Computed values

When a Ga atom (bonded to 4 O; 3.85 Å from the defect) at an O vacancy (charge +2; the missing O was bonded to 2 In and 2 Zn; nearest metals In at 2.0 Å, Zn at 2.2 Å, Zn at 2.3 Å, Ga at 3.4 Å and Ga at 3.8 Å) in amorphous InGaZnO4 of low density (5.24 g/cm³) is calculated with LAK on r2SCAN geometries (remark: such values missed their lab check; a learned potential made the glass; includes a lasting rearrangement of the glass), the ⁷¹Ga quadrupole coupling constant (C_Q) is 22.9 MHz.